Calculated properties

Within r2SCAN with HSE06 band edges, a silicon-on-carbon antisite in zincblende silicon carbide is found to have a luminescence band width at 300 K for capture of an electron by the defect with charge +1 of 0.38 eV.
A dilute Ir solute in CoGa3 (P42/mnm) was studied in r²SCAN (remark: it replaces Co), where its ΔH_sol at saturation equals 0.17 eV and its solute misfit volume equals 9.7 Å³ per solute atom.
Within r2SCAN+rVV10, PbNpO8Te2 (C2/m) is found to have an absolute local spin moment on Np including SOC of 0.77 Bohr magnetons.
Within r²SCAN, Sc4GeS2 (0 0 1) (Cmcm) (terminated by a half-occupied layer of ScGe, with Sc beneath) is found to have a work function of 3.57 eV.